Calculated properties

amorphous InGaZnO4 of low density (5.24 g/cm³), O atom (neighbours Ga at 1.95 Å (which has 5 O), In at 2.17 Å (6 O), In at 2.19 Å (5 O), In at 2.20 Å (4 O); 3.11 Å from the defect) at an O vacancy holding one H (charge 0; as H on metal; the missing O was bonded to 1 In, 1 Ga and 1 Zn; nearest metals Zn at 2.1 Å, Ga at 2.2 Å, In at 2.3 Å, Zn at 2.8 Å and In at 3.0 Å) by r2SCAN (remark: a learned potential made the glass; this form is never the stable one in HSE06) => s-orbital spin population in the atom's PAW sphere 0.008 electrons, p-electron spin moment of the atom within its PAW sphere 0.051 electrons